Simulation summary

Task: estimate the r²SCAN+rVV10 result for monolayer boron phosphide on a polar monolayer of α-In2Se3-type Ga2S3 (2×2 on √3×√3 cells, rotated by 30°, the polar layer strained to fit, the polar layer's dipole away from boron phosphide, which lies on its sixfold side) (remark: not checked against measurements).
Answer: valence band maximum relative to the vacuum above (at K in the supercell's folded zone) -5.345 eV, share of the valence band maximum on layer 1 from the bottom 7 %, share of the valence band maximum on layer 2 from the bottom 93 %, conduction band minimum relative to the vacuum above (at Γ in the supercell's folded zone) -5.136 eV, share of the conduction band minimum on layer 1 from the bottom 100 % and share of the conduction band minimum on layer 2 from the bottom 0.00 %

Q: What does r²SCAN+rVV10 on r²SCAN geometries give for amorphous HfO2 with one added Mn atom (charge +4, Fermi level at mid-gap, mean over cells' lowest sites) (remark: not checked against measurements; a learned potential made the glass; the glass settled further in some cells)?
A: The solution energy (against bulk Mn) is 1.26 eV and the solution energy (against a free Mn atom) is -2.19 eV.

Task: estimate the ωB97M-V/SMD//B3LYP-D4 result for intermediate 1 in the scission of the V-O bond of V2O5 (cluster model VO(OH)2-OVO(OH)2) by HCl in an aqueous medium (3 further explicit waters, etchant at 1 mol/L, its parts already together, a path on which the metal first binds the new group; at this point: with the bond whole and a new group other than water on the metal).
Answer: V-O Wiberg bond order (bond to the leaving group) 0.78, intrinsic atomic orbital charge on the central V 1.34 e, intrinsic atomic orbital charge on the leaving O -0.77 e and V-Cl Wiberg bond order (new bond) 0.74

Q: What does RPBE//rev-vdW-DF2 give for the CH3CH2CH2CH2/Ir(100) adsorption system (remark: the same calculation in rev-vdW-DF2 missed its lab check)?
A: The formation energy (against CH4(g) and H2(g)) is 3.10 eV.

Task: estimate the transition-state theory with Eckart tunneling on PW6B95-D3(BJ)//ωB97X-D3(BJ) result for the gas-phase protolysis Pt(CH3)3Cp + PH3 → Pt(CH3)2(PH2)Cp + CH4 (remark: the same calculation in ωB97M-V missed its lab check on rates).
Answer: log10 of the rate constant in cm³ molecule⁻¹ s⁻¹ (100 °C, high-pressure limit) -38.0, log10 of the rate constant in cm³ molecule⁻¹ s⁻¹ (200 °C, high-pressure limit) -32.9, log10 of the rate constant in cm³ molecule⁻¹ s⁻¹ (300 °C, high-pressure limit) -29.5 and log10 of the rate constant in cm³ molecule⁻¹ s⁻¹ (400 °C, high-pressure limit) -27.1

Q: What does ωB97X-D3(BJ) give for the vapor-phase oxidative addition (OA) step RuH2(PF3)3 + Si2H6 → RuH2(SiH3)2(PF3)3?
A: The Hirshfeld charge on the Ru in the first reactant is 0.06 e, the Si-Si distance (reacting bond in the second reactant) is 2.33 Å, the Si-Si Mayer bond order (reacting bond in the second reactant) is 0.95 and the Hirshfeld charge on the Si at the reaction site in the second reactant is 0.2 e.

Task: estimate the HSE06-D3(BJ)//r²SCAN+rVV10 result for the etch step *OH + *OH → *O + H2O(g) (H2O forming from OH and a neighbouring OH; once the site has reacted with 2 HBr) on clean rutile SnO2(110) surface (1.29 nm² cell) (remark: not checked against measurements; sensitive to the slab's thickness; the initial surface may have a lower form).
Answer: activation barrier 2.35 eV and reverse barrier (from the adsorbed products) 0.66 eV

Task: estimate the PBE0-D3(BJ)//ωB97X-D3(BJ) result for the gas-phase reaction Mo(MeCp)(CO)(NO) + Si(CH3)(OSiH3)3 → Mo(Si(OSiH3)3)(MeCp)(CH3)(CO)(NO) (second reactant: a molecular model of a methyl; surface modeled: a low-k organosilicate) (remark: not checked against measurements; part of the path wasn't followed, so the barrier may be higher).
Answer: activation enthalpy at 298 K (from separated reactants, singlet path) -15.5 kJ/mol

Q: What does HSE06 ΔSCF on r²SCAN+rVV10 geometries give for a surface O atom (bonded to Si, and to Sb of the adsorbate; 0.4 Å below the adsorbate-free surface's top heavy atom) beside the adsorbed product of the step O-H* + SbI3 → O-SbI2* + HI on α-cristobalite SiO2(101) with 4.9 single silanols per nm² (coverage 0.61 per nm²) (remark: its lab check passed, but had no case like this; the product may have lower forms; less sure, as electrons probably drifted into a level that the hole pulls down)?
A: The core-level O 1s binding energy (from the vacuum level of the adsorbate-free surface, calibrated to one measured line) is 536.93 eV and the core-level O 1s binding-energy shift (relative to the substrate's own line) is -1.02 eV.

Task: estimate the LC-ωPBE-D3(BJ)/SMD//B3LYP-D4 with no outer waters result for the aqueous conversion of [CaBr(H2O)6]⁺ (capped octahedral, singlet) to [CaBr(H2O)5]⁺ (octahedral, singlet) (balanced by liquid water) (remark: not checked against measurements).
Answer: standard Gibbs energy change at 25 °C -5.8 kJ/mol

Task: estimate the rev-vdW-DF2 result for monolayer GaS on a polar monolayer of CuBiP2S6 (√3×√3 on 1×1 cells, rotated by 30°, the polar layer strained to fit, the polar layer's dipole towards GaS, which lies on its side with the Cu) (remark: not checked against measurements).
Answer: computed band gap 1.97 eV

Task: estimate the DFT-HSE06 result for zinc incorporated on the gallium sublattice adjacent to arsenic incorporated on the nitrogen sublattice in wurtzite GaN (space group #186) (charge 0, spin 1/2, about Cs symmetry, nucleus: Zn with 3 N at 1.96 Å and 1 As at 2.37 Å, part of the defect, 2.37 Å from the atom with the most spin) (remark: the isotropic part lacks core polarization).
Answer: principal ⁶⁷Zn hyperfine value (smallest in size) -9.33 MHz, principal ⁶⁷Zn hyperfine value (middle in size) -45.6 MHz and principal ⁶⁷Zn hyperfine value (largest in size) -46.1 MHz

Q: What does DFT-r2SCAN give for MoP (space group #187) (WC-type structure, in shear on (0001) along [2-1-10], other stresses relaxed) (remark: not checked against measurements; approximate; only a few wavevectors were tested)?
A: The true stress at the first instability (an elastic one) is 26.2 GPa and the engineering shear strain at the first instability is 21.2 %.

Q: What does r²SCAN with a full core hole give for an O atom (neighbours Zn at 1.85 Å (which has 3 O), Zn at 1.94 Å (4 O), Zn at 1.95 Å (4 O)) in a-GaZnO (Ga:Zn = 1:5) (defect-free, quenched sample 1, 1 eV broadening, energy scale calibrated to ZnO's measured peak) (remark: such values missed their lab check; a learned potential made the glass)?
A: The peak energy of the O K-edge absorption (5th of 5 peaks) is 547.1 eV.

Q: What does LAK on r²SCAN geometries give for an O atom (bonded to 2 In and 1 Ga at 2.09 Å) in amorphous In-Ga-Zn oxide (In:Ga:Zn = 2:3:1) (defect-free, quenched sample 4) (remark: such values missed their lab check; a learned potential made the glass)?
A: The quadrupole coupling C_Q of ¹⁷O is 3.94 MHz.

Task: estimate the DFT-r2SCAN result for Mg migration by the interstitial mechanism in ZrC (space group Fm-3m) (remark: not checked against measurements).
Answer: migration barrier (in all three dimensions) 1.54 eV and solution energy at the highest saddle (against bulk Mg) 8.26 eV

Q: What does BEEF-vdW on rev-vdW-DF2 geometries give for an ordered monolayer of the carboxylic acid C13H26O2 (R-COOH → RCOO* + ½ H2, R = dodecyl) on bare Al(111) (4.15 molecules per nm², 2 per cell) (remark: not checked against measurements)?
A: The work function of the uncoated surface is 4.27 eV.

Task: estimate the HSE06 on r²SCAN geometries result for an O atom (bonded to 1 Ga and 3 Zn; 3.01 Å from the defect) at interstitial H (charge +1; as a hydroxyl; nearest metals Zn at 2.3 Å, Ga at 2.5 Å, Zn at 2.5 Å, In at 2.7 Å and Ga at 2.9 Å) in amorphous mixed oxide of indium, gallium and zinc in the atomic proportions 2:1:2 (remark: such values missed their lab check; a learned potential made the glass).
Answer: quadrupole coupling C_Q of ¹⁷O 3.17 MHz

Task: estimate the r²SCAN ΔSCF on r²SCAN+rVV10 geometries result for an O atom (in C6H17HfN2O; bonded to H and Hf, and to Zr of the surface) of the adsorbed product of the step O-Hf(NEtMe)3* + H2O → O-Hf(NEtMe)2(OH)* + HNEtMe (earlier: Hf(NEtMe)4 binds at O-H and loses NEtMe as HNEtMe) on hydroxylated monoclinic ZrO2(-111) surface (4.5 bridging OH/nm²) (coverage 0.75 per nm²) (remark: its lab check passed, but had no case like this; the product may have lower forms).
Answer: core-level O 1s binding energy (from the vacuum level of the adsorbate-free surface, calibrated to one measured line) 536.78 eV, core-level O 1s binding-energy shift (relative to the substrate's own line) 2.12 eV, initial-state part of the O 1s shift (relative to the substrate's own line) 0.96 eV and final-state (screening) part of the O 1s shift (relative to the substrate's own line) 1.16 eV

Task: estimate the HSE06 on r²SCAN+rVV10 geometries result for the SnS-type monolayer Si2STe with Si and S in the upper half and Si and Te in the lower half (uniform polarization reversal at fixed lattice) (remark: not checked against measurements; not at this method's own saddle).
Answer: switching barrier 611.70 meV per 4-atom cell

Q: What does optB86b-vdW on r²SCAN geometries give for diffusion of interstitial bismuth in Ta5N6 (space group #193) (remark: not checked against measurements; a lower path may be missing; may be a little too low, as the path may rely on the cell's periodic images)?
A: The migration barrier (within the (001) plane) is 3.28 eV, the upper bound on the migration barrier (in all three dimensions) is 6.93 eV, the solution energy at the highest saddle (against bulk Bi) is 10.83 eV and the migration barrier as a true interstitial, never resting on a host atom's site is 13.28 eV.

Task: estimate the PBEsol ΔSCF on r²SCAN+rVV10 geometries result for a Sn atom (in C4H13N2OSn; bonded to 2 N and O, and to 2 O of the surface) of the adsorbed product of the step O-Sn(NMe2)3* + H2O → O-Sn(NMe2)2(OH)* + HNMe2 (earlier: Sn(NMe2)4 binds at O-H and loses NMe2 as HNMe2) on HfO2(-111) (monoclinic, hydroxylated, 2.3 terminal OH nm⁻² + 2.3 bridging OH nm⁻²) (coverage 0.76 per nm²) (remark: not checked against measurements; the product may have lower forms).
Answer: core-level Sn 3d5/2 binding-energy shift (relative to Sn bonded to 4 N in gaseous Sn(NMe2)4) 0.09 eV

Q: What does DFT-r2SCAN give for a Ga atom (bonded to 5 O; 2.21 Å from the defect) at an O vacancy holding one H (charge +1; as H on metal; the missing O was bonded to 3 Ga; nearest metals Ga at 1.7 Å, Ga at 2.1 Å, Ga at 2.2 Å, Ga at 3.4 Å and Ga at 3.6 Å) in a-InGaO (In:Ga = 1:5) (remark: such values missed their lab check; a learned potential made the glass; the structure isn't a minimum in HSE06)?
A: The quadrupole coupling C_Q of ⁷¹Ga is -19.4 MHz and the field-gradient asymmetry η is 0.62.

Q: What does optB86b-vdW on r²SCAN geometries give for K impurity in WSi2 (space group #139) (rich limits set by the pure elements or spontaneous vacancies, ignoring other compounds) (remark: the same calculation in r2SCAN missed its lab check; may not be converged with the cell's size; this route is in doubt)?
A: The equilibrium activation energy of diffusion by Si vacancies, from its most stable site (W-rich) is 1.79 eV and the equilibrium activation energy of diffusion by Si vacancies, from its most stable site (Si-rich) is 2.31 eV.